Computed values

HgTi15O32 (P-1) | r2SCANh | mass density 4.66 g cm⁻³ | signed distance to the hull of all other phases (positive above) 74 meV per atom
cubic inverse perovskite Ca3SiO | r2SCAN+rVV10 | mass density 2.66 g cm⁻³ | signed distance to the hull of all other phases (positive above) -29 meV per atom | cohesive energy 4.54 eV per atom